TaCoAl2 (P4/mmm); rev-vdW-DF2; D(E) averaged from about 0.4 eV below to about 0.4 eV above E_F: 0.458 states/eV per atom